{"compound": "Mg2TiSnO6", "space_group": "R3", "method": "DFT (r2SCAN)", "energy above hull [meV/atom]": 30, "cohesive energy [eV/atom]": 5.59, "density [g/cm³]": 4.86, "formation energy with spin-orbit coupling [eV/atom]": -2.747}